ScZrCoCu [F$\bar{4}$3m, No. 216] | DFT (r2SCAN) | magnetic moment 0.1 μB/atom
Cu$_{2}$Te$_{2}$O$_{5}$Br$_{2}$ [P$\bar{4}$, No. 81] | DFT (r2SCAN) | magnetic moment 0.0 μB/atom
Ba$_{6}$RhPd$_{2}$Au [R3, No. 146] | DFT (r2SCAN) | magnetic moment 0.0 μB/atom
brownmillerite Ca$_{2}$MnFeO$_{5}$ | r2SCAN+U | magnetic moment 0.0 μB/atom
millerite (NiS) | DFT (r2SCAN) | magnetic moment 0.0 μB/atom
Zn2AlCr3S8 [R-3m] | DFT (r2SCAN) | magnetic moment 0.0 μB/atom
CsRbV$_{2}$Cl$_{8}$ [R$\bar{3}$, No. 148] | r2SCAN+U+rVV10 | magnetic moment 0.3 μB/atom
ZrVGe [I4/mmm, No. 139] | DFT (r2SCAN) | magnetic moment 0.0 μB/atom
BaLaNi10 [Pmmm] | DFT (r2SCAN) | magnetic moment 0.3 μB/atom
Sc$_{6}$Cu$_{2}$Ga [Immm, No. 71] | DFT (r2SCAN) | magnetic moment 0.0 μB/atom
SrGaF$_{6}$ [Fm$\bar{3}$m, No. 225] | DFT (r2SCAN) | magnetic moment 0.1 μB/atom
211 MAX phase Cr$_{2}$AlC | DFT (r2SCAN) | magnetic moment 0.0 μB/atom
BiNi2SnO6 [R3] | r2SCAN+U | magnetic moment 0.0 μB/atom
Ni6RhZn2 [C2/m] | DFT (r2SCAN) | magnetic moment 0.4 μB/atom
Y$_{2}$MnCu$_{3}$Ga$_{4}$ [P$\bar{4}$m2, No. 115] | DFT (r2SCAN) | magnetic moment 0.0 μB/atom
CoGeF$_{6}$ [R$\bar{3}$, No. 148] | r2SCAN+U | magnetic moment 0.0 μB/atom
La$_{4}$RhSi$_{3}$ [Pmm2, No. 25] | DFT (r2SCAN) | magnetic moment 0.1 μB/atom
MoNi$_{3}$Pt [P$\bar{1}$, No. 2] | DFT (r2SCAN) | magnetic moment 0.2 μB/atom
Ba$_{3}$ZrRu$_{2}$O$_{9}$ [P6$_{3}$/mmc, No. 194] | DFT (r2SCAN) | magnetic moment 0.1 μB/atom
Ba$_{2}$CaAuO$_{6}$ [Fm$\bar{3}$m, No. 225] | DFT (r2SCAN) | magnetic moment 0.1 μB/atom
Y$_{2}$Si [C2/m, No. 12] | DFT (r2SCAN) | magnetic moment 0.0 μB/atom
CrFe3 [Fm-3m] | DFT (r2SCAN) | magnetic moment 1.4 μB/atom
Cu₂AlCl₆ [Ibam, No. 72] | r2SCAN+rVV10 | magnetic moment 0.1 μB/atom
Li$_{3}$NiCr$_{3}$S$_{8}$ [R$\bar{3}$m, No. 166] | DFT (r2SCAN) | magnetic moment 0.0 μB/atom
WNi$_{8}$Ir$_{2}$ [P$\bar{1}$, No. 2] | DFT (r2SCAN) | magnetic moment 0.2 μB/atom
Cr2Ti5O13 [P-1] | r2SCAN+U | magnetic moment 0.0 μB/atom
EuMo6S8 [R-3] | DFT (r2SCAN) | magnetic moment 0.4 μB/atom
VSn$_{4}$ [Im$\bar{3}$m, No. 229] | DFT (r2SCAN) | magnetic moment 0.0 μB/atom
Mn(BF$_{4}$)$_{2}$ [C2/m, No. 12] | r2SCAN+U+rVV10 | magnetic moment 0.5 μB/atom
Cs3Ag2PuCl9 [P-3m1] | r2SCAN+U | magnetic moment 0.3 μB/atom
Sr$_{2}$MgIrO$_{6}$ [Fm$\bar{3}$m, No. 225] | DFT (r2SCAN) | magnetic moment 0.0 μB/atom
Na$_{4}$CuPoO$_{6}$ [C2/c, No. 15] | r2SCAN+U | magnetic moment 0.1 μB/atom